Computed values

formula, space group, case, theory, result, experiment
SnGe6Si, P3m1, "Al substituting for Sn, 1 in 4", r²SCAN, cell length a 4.028 Å; length of lattice vector c 13.38 Å; average distance from the dopant site to its 4 nearest neighbors 2.448 Å; ΔV_atom/V_atom -1.587 %, -
GaBAs₂, P4̄m2, "Te_{B}, 1 in 8", PBE, cell length a 3.826 Å; length of lattice vector c 5.379 Å; average distance from the dopant site to its 4 nearest neighbors 2.784 Å; ΔV_atom/V_atom 5.799 %, -
CsCl-type CaTl, -, "Hf_{Ca}, 3.12% Hf", r²SCAN, cell length a 3.847 Å; average distance from the dopant site to its 8 nearest neighbors 3.140 Å; ΔV_atom/V_atom -0.861 %, -
ordered PbS₀.₂₅Se₀.₂₅Te₀.₅, Fmmm, -, PBE, cell length a 8.933 Å; length of lattice vector b 12.74 Å; length of lattice vector c 17.97 Å, -
kesterite-type Cu₂ZnGeTe₄, -, -, r²SCAN, cell length a 6.029 Å; length of lattice vector c 11.97 Å, -
Li3LaCSe, Cm, -, PBE, cell length a 6.988 Å; length of lattice vector b 4.035 Å; length of lattice vector c 6.811 Å, -
rutile CoF₂, -, "Ni_{Co}, 1 in 8", PBEsol, cell length a 4.651 Å; length of lattice vector c 3.149 Å; average distance from the dopant site to its 6 nearest neighbors 2.007 Å; ΔV_atom/V_atom -0.598 %, -
CuAl₄, I4/m, -, PBEsol, cell length a 6.194 Å; length of lattice vector c 3.943 Å; density 3.765 g/cm³; mean nearest-neighbour distance 2.732 Å; smallest interatomic separation 2.728 Å, -
PbSb₂O₃S₃, Cm, -, r²SCAN, cell length a 5.887 Å; length of lattice vector b 9.914 Å; length of lattice vector c 5.885 Å, -
ordered Mg₀.₂₅Zn₀.₇₅O, Pmm2, "P_{O} (next to 1 Mg and 3 Zn), 1 in 16", PBE, cell length a 3.330 Å; length of lattice vector b 6.615 Å; length of lattice vector c 4.652 Å; average distance from the dopant site to its 4 nearest neighbors 2.321 Å; ΔV_atom/V_atom 3.923 %, -
bcc Fe, Im3̄m, -, PBEsol, cell length a 2.788 Å, "a = 2.86 Å (α, bcc, 293 K)"
Pt₃PdGe₂Si₂, Pm, -, PBEsol, cell length a 5.645 Å; length of lattice vector b 3.618 Å; length of lattice vector c 6.075 Å; β (conventional cell) 90.10 deg, -